Simulation summary

In5N4P (R3m), at 5 GPa
functional: PBEsol
density of states within about 0.2 eV of the Fermi energy: 0.061 states/eV per atom

ordered Hf0.5Zr0.5Mn2 (F-43m, No. 216), -1% axial strain in the [110] direction
functional: PBEsol
density of states within about 0.2 eV of the Fermi energy: 1.077 states/eV per atom
near-EF spin polarization: 36.58 %
highest spin moment of any atom: 0.858 μ_B
strain energy per atom: 0.701 meV atom⁻¹
σ_uniaxial (tensile > 0): -1.553 GPa

Heusler SnPd2Sc, +3% axial strain in the [001] direction
functional: PBEsol+SOC
density of states within about 0.2 eV of the Fermi energy: 0.495 states/eV per atom
average band velocity magnitude at EF: 4.730 10⁵ m/s

W4TaMo (Cmmm, No. 65)
functional: HSE06
density of states within about 0.2 eV of the Fermi energy: 0.281 states/eV per atom

NiCuAg3 (Cm), at 8 GPa
functional: AM05
density of states within about 0.2 eV of the Fermi energy: 0.420 states/eV per atom

GaCdPdBa (R3m, No. 160), at the lattice parameters of BaPdInGa
functional: LDA
density of states within about 0.2 eV of the Fermi energy: 0.614 states/eV per atom
average band velocity magnitude at EF: 4.959 10⁵ m/s

In3BN4 (P-43m), at 6 GPa
functional: vdW-DF3-opt2
density of states within about 0.2 eV of the Fermi energy: 0.043 states/eV per atom

TaV2HfC4 (Pmm2, No. 25)
functional: PBEsol
density of states within about 0.2 eV of the Fermi energy: 0.412 states/eV per atom
polycrystalline shear modulus in the Voigt-Reuss-Hill approximation: 201.1 GPa
VRH-averaged elastic modulus E: 492.7 GPa
polycrystalline Poisson's ratio ν (Hill average): 0.225
vL (polycrystal): 7.397 km s⁻¹
transverse sound velocity vt of the polycrystalline aggregate: 4.406 km s⁻¹

AlNiRuSc (F-43m, No. 216)
functional: LDA
density of states within about 0.2 eV of the Fermi energy: 0.261 states/eV per atom
average band velocity magnitude at EF: 3.555 10⁵ m/s

Zr2Lu3N4 (P-3m1, No. 164), at the lattice parameters of Y3Zr2N4
functional: LAK
density of states within about 0.2 eV of the Fermi energy: 0.417 states/eV per atom

PbSnZn2Sb4 (I-4, No. 82)
functional: optPBE-vdW
density of states within about 0.2 eV of the Fermi energy: 0.104 states/eV per atom

GaY2Te (R-3m, No. 166)
functional: WC
density of states within about 0.2 eV of the Fermi energy: 0.411 states/eV per atom
average band velocity magnitude at EF: 5.277 10⁵ m/s